Computed values

We ran RPBE on ScVC2 (R-3m) (remark: doubtful: it includes the strain energy of another functional's geometry) and found that its E_form is -0.52 eV atom⁻¹.
We ran DFT-PBEsol on Pb2ZrTiO6 (Imm2) and found that its calculated E_g is 2.30 eV.
We ran LDA (VWN) on Bi2O2Se (I4/mmm) (uniaxial strain ε = +1.5% along [001]) and found that its calculated E_g is 0.32 eV.
When half-Heusler ScPdSb is calculated with revPBE, the m_h* (harmonic average over directions) is 0.311 m_e.